DFT results

crystal	case	functional	remark	result
a free-standing (111) film of 5 cation layers cut from polar orthorhombic (Pca21) ZrO2	polar axis c, with 1 × (OH⁻ added on the positive face and H⁺ added on the negative face) per 46 Å² cell	r²SCAN+rVV10	not checked against measurements	d_avg(OH–cation) for 2-fold coordination at the negative polar surface 2.22 Å; Bader charge averaged over OH species bonded to 2 cations at the surface with negative bound charge -0.71 e
isolated slab with 8 metal-atom layers built from bulk P42/nmc Hf0.5Zr0.5O2 in the (112) orientation	indexed on a 3.6 × 3.6 × 5.2 Å cell, Hf and Zr in alternate planes, with 3 HF taken up on each face per 37 Å² cell	r²SCAN+rVV10	not checked against measurements; it may have no barrier to the lower form; only metastable	average bond length of surface OH bridging 2 metal atoms 2.15 Å; average Bader charge on surface OH groups coordinated to 2 metal atoms -0.67 e; avg. M–H2O bond length (surface H2O, bound to 1 cation) 2.25 Å; mean Bader charge of surface μ_1-H2O 0.06 e
M-phase (P21/c) HfO2 (001) film with 6 layers of metal ions and vacuum on both sides	with 2 HF taken up on each face per 26 Å² cell	r²SCAN+rVV10	not checked against measurements; sensitive to the arrangement of H	mean bond distance of OH bridging 2 cations on the side with the higher vacuum level 2.10 Å; average Bader charge of OH bridging 2 cations on the termination with the higher vacuum level -0.63 e